Computed values

compound & space group & case & method & result \\
\hline
CoMnS₃ & P2₁/m & (100) face, 17.0 Å film & r2SCAN meta-GGA & density of states within about 0.2 eV of the Fermi level 0.295 states/eV per atom; spin polarisation near the Fermi level 99.81 %; largest spin moment on one atom 3.732 μB \\
ordered Sn₀.₂₅Si₀.₂₅Ge₀.₅ & P4̄m2 & - & HSE06 hybrid DFT & calculated widest gap near the Fermi level 0.294 eV; calculated gap between filled and empty levels 0.294 eV \\
ScNi2Sb & P63/mmc & (11-20) surface, 10.5 Å film & r2SCAN meta-GGA & mean distance to the nearest neighbour 2.549 Å; distance between the film's outermost nuclei 8.685 Å; shortest distance between two atoms 2.464 Å \\
In₂GaBP₄ & Pm & neutral Liᵢ, 32-atom cell & r2SCAN meta-GGA & largest shift of a host atom 0.859 Å \\